1. gas-phase abstraction by atomic O from Cu(iPr-amd), giving Cu(CH3CH(CH3)NC(CH2)NCH(CH3)CH3) and OH, iPr-amd: N,N'-diisopropylacetamidinate: ωB97X-D3(BJ) Hirshfeld partial charge on the Cu atom of the first product 0.37 e, d(O–H) of the new bond in the second product 0.98 Å, Mayer bond order (MBO) of the newly formed O–H bond in the second product 0.99, Hirshfeld charge on O in the second product -0.17 e